MnPdGa (P6_3/mmc) was studied in r2SCAN, where its cell volume per atom equals 14.9 Å^3/atom.
Within r2SCAN, Cu2WO6 (P6_3/mcm) is found to have a cell volume per atom of 9.9 Å^3/atom.
Within r2SCAN+rVV10, GaP3N6 (P-1) is found to have a cell volume per atom of 11.7 Å^3/atom.
Within r2SCAN+rVV10, Y2Zr2O2N2I3F (Pmmn) is found to have a cell volume per atom of 21.3 Å^3/atom.